Simulation summary

| Crystal | Space group | System | Theory | Remark | Result |
|---|---|---|---|---|---|
| CuNi₂Co | P-6m2, hexagonal | - | PET-OMat-S (machine-learned potential) | - | lowest optical phonon frequency at Γ (imaginary shown as negative) 87.27 1/cm |
| Mg2Cd6S3Se5 | Cm | -1% biaxial strain in the (001) plane | DFT-PBE | - | theoretical min. direct gap 0.917 eV |
| rock-salt niobium carbide | - | on the lattice of NbN | DFT-PBE | - | D(E) averaged from about 0.2 eV below to about 0.2 eV above EF 0.343 states/eV per atom; average Fermi velocity 8.507 10⁵ m/s |
| Al₂PAs | R3m, rhombohedral | -1.5% uniaxial strain along [1-100], other dimensions held | DFT-PBEsol | - | lowest optical phonon frequency at Γ (imaginary shown as negative) 82.71 1/cm; average high-frequency dielectric constant 8.858; static refractive index n(0) averaged over directions 2.976 |
| In₃Se₂S | - | isolated sheet | DFT-PBE | doubtful | mh* (harmonic average over directions) 4.499 m₀ |
| TiWO₄ | P-6m2, hexagonal | - | PBE+D3(BJ) | - | atomic volume 11.4 Å^3/atom |
| Ni₂PdPtGe₄ | Pm, monoclinic | +2.25% biaxial strain in the (001) plane | MACE-MPA-0 (machine-learned potential) | - | E_strained − E_unstrained 7.700 meV/atom; direction-averaged in-plane stress σip (positive for tension) 3.481 GPa |
| Ag₂GeS₃ | Cmc2₁, orthorhombic | - | rSCAN | - | mh* (harmonic average over directions) 0.952 m₀ |